Ti-for-Si substitution at the (112)[1-10] symmetric tilt grain boundary in WSi2 with the C11b structure, on a Si site at a distance of 2.8 Å from the grain boundary plane, 1 solute atom per 0.82 nm² of boundary
functional: r²SCAN
remark: not checked against measurements
segregation energy from a substitutional site in bulk WSi2 (negative if bound): -0.57 eV